Computed values

Ir5Ge7 (space group I4mm), Ru substituting for Ir (5-fold site), 1 in 15 by r²SCAN+rVV10 => ΔE<sub>sub</sub> 0.34 eV